Calculated properties

Within r2SCAN+rVV10, Ba10As4O3 in I4/mmm is found to have a nearest neighbours (Ba–O) of 2.62 Å and a nearest neighbours (Ba–As) of 3.26 Å.
Within r2SCAN+rVV10, AlSbO3 in No. 148 is found to have a field gradient Vzz (Al) of 0.32 ×10²¹ V/m², a field gradient's asymmetry (Al) of 0.00, a quadrupole coupling size (Al) of 1.13 MHz, a highest NQR line (Al) of 0.340 MHz, a field gradient Vzz (Sb) of -37.7 ×10²¹ V/m² and a field gradient's asymmetry (Sb) of 0.00.
Within r²SCAN, the Mössbauer hyperfine parameters of 151Eu in BaEuAg2S2F2 in No. 99 is found to have an isomer shift against EuF3 (Eu) of -13.3 mm/s, a quadrupole coupling (Eu) of 8.82 mm/s, a field gradient Vzz (Eu) of 7.02 ×10²¹ V/m² and a field gradient's asymmetry (Eu) of 0.00.
Within r²SCAN, NaZr2F8 in No. 12 is found to have a field gradient Vzz (Na) of 0.35 ×10²¹ V/m², a field gradient's asymmetry (Na) of 0.87, a quadrupole coupling size (Na) of 0.874 MHz, a highest NQR line (Na) of 0.490 MHz, a field gradient Vzz (Zr) of 1.94 ×10²¹ V/m² and a field gradient's asymmetry (Zr) of 0.80.
Ti2Ru3Ga in No. 123 was studied in r²SCAN, where its plasma frequency equals 4.66 eV, its rms Fermi velocity equals 5.36 ×10⁵ m/s, its resistivity times mean free path equals 13.4 ×10⁻¹⁶ Ω m², its lowest plasma frequency equals 4.64 eV, its highest plasma frequency equals 4.67 eV and its resistivity times mean free path along best axis equals 11.1 ×10⁻¹⁶ Ω m².
Within r2SCAN+rVV10 shifted to the HSE06 gap, FrCuCl2 in Cmcm is found to have a refractive index at long wavelengths of 1.84, an electronic permittivity of 3.39, a refractive index at 589 nm of 1.88, a birefringence at long wavelengths of 0.078, a birefringence at 589 nm of 0.092 and a Abbe number of 33.
Within r2SCAN+rVV10, C10H12N2OS2 in P-1 is found to have an electrons per atom (filled shells, C 2p) of 2.8, a band centre from the valence band top (filled shells, C 2p) of -5.50 eV, an electrons per atom (filled shells, H 1s) of 0.6, a band centre from the valence band top (filled shells, H 1s) of -6.17 eV, an electrons per atom (filled shells, O 2p) of 4.1 and a band centre from the valence band top (filled shells, O 2p) of -5.16 eV.
Within r²SCAN, C14H9BrO3S in No. 4 is found to have a r2SCAN gap without the coupling of 2.10 eV.
Within r²SCAN, CrNi2Ir2 in No. 71 is found to have a resistivity times mean free path along worst axis of 10.8 ×10⁻¹⁶ Ω m².
Ca6Cu16N in No. 229 was studied in r²SCAN, where its formation energy equals -0.2 eV per atom.
Within r²SCAN, Sc2ZrPd4Si4 in No. 71 is found to have a bulk modulus of 156 GPa.
RbAmPo2 in No. 166 was studied in r2SCAN+rVV10, where its nearest neighbours (Am–Po) equals 3.24 Å and its nearest neighbours (Rb–Po) equals 3.71 Å.
Within r²SCAN, Ca3Ni2Zn2Sb4 in No. 164 is found to have a states at Fermi level with spin-orbit coupling of 0.42 per eV per atom.
Within r²SCAN, MoPd3Pt4 in I4/mmm is found to have a states at the Fermi level per eV per atom of its element (Mo 4d) of 1.55, a states at the Fermi level per eV per atom of its element (Pd 4d) of 0.75 and a states at the Fermi level per eV per atom of its element (Pt 5d) of 0.61.
Within r²SCAN, Sr2Zn2As3 in No. 12 is found to have a shear modulus of 36.8 GPa, a Young's modulus of 90.3 GPa, a Poisson ratio of 0.23, a density of 5.25 g/cm³, a hydrostatic bulk modulus of 54.5 GPa and a universal anisotropy index of 0.20.
Ba2HgO3 in No. 166 was studied in r²SCAN, where its energy above hull equals 8 meV/atom, its cohesive energy equals 4.27 eV/atom, its density equals 6.38 g/cm³ and its formation energy with spin-orbit coupling equals -2.106 eV/atom.
Cs2GeSe4 in No. 12 was studied in r2SCAN+rVV10 shifted to the HSE06 gap, where its refractive index at 589 nm (along b) equals 2.22, its refractive index at 589 nm (at 15° from c) equals 2.23 and its refractive index at 589 nm (at 17° from a) equals 2.55.
Within r²SCAN, W2O3(PO4)2 in Pnma is found to have a distance to the next valence band of 0.00 eV.
Within r²SCAN, K2BaMo2O8 in No. 166 is found to have an electrons per atom (filled shells, O 2p) of 4.9 and a band centre from the valence band top (filled shells, O 2p) of -1.39 eV.
HfZr5 in No. 65 was studied in r²SCAN, where its states at the Fermi level per eV per atom of its element (Hf 5d) equals 1.08 and its states at the Fermi level per eV per atom of its element (Zr 4d) equals 1.24.
C2H12B2N2 in No. 14 was studied in r2SCAN+rVV10, where its hole mass (at 11° from a) equals 2.4 m_e, its hole mass (along b) equals 3.2 m_e and its hole mass (at 11° from the normal to the ab plane) equals 3.5 m_e.
Within HSE06, Ag2HgO2 in No. 96 is found to have a calculated least direct gap of 1.39 eV, a calculated band gap with spin-orbit coupling of 1.38 eV and a calculated least direct gap with spin-orbit coupling of 1.38 eV.
YCuSnTe3 in No. 63 was studied in r2SCAN+SOC, where its valence spin splitting equals 0.00 meV, its valence spin splitting coefficient α equals 0.00 eV Å, its conduction spin splitting equals 0.00 meV and its conduction spin splitting coefficient α equals 0.00 eV Å.
Within r²SCAN, Ca2AuGe3 in No. 69 is found to have a formation energy of -0.7 eV per atom.